DFT results

compound	case	method	remark	O 1s binding energy shift in the initial-state approximation, relative to the O mean in the pristine film [eV]	change in the atom's initial-state O 1s binding energy on introducing the defect [eV]
amorphous InGaZnO4 of low density (5.53 g/cm³)	O atom (bonded to 2 In and 1 Ga; 1.96 Å from the defect) at interstitial H (charge -1; as a hydroxyl; nearest metals Zn at 2.6 Å, In at 2.8 Å, Ga at 2.9 Å, Ga at 2.9 Å and In at 3.1 Å)	DFT (r2SCAN)	not checked against measurements; a learned potential made the glass; it may ionize in a larger cell; metals trap two of the electrons, and in HSE06 such forms are almost never as stable as charge +1; without the cell's charged background, about 0.2 eV higher per unit of positive charge; with the core hole its sign may differ	-0.13	0.25